Ba2SO [C2/m] (P2/m order with 25% unlike pairs) was studied in SevenNet-l3i5 (machine-learned potential) (remark: doubtful: a label or description may not fit the structure that was computed), where its ΔE relative to the Pnnm configuration equals -21.18 meV/atom.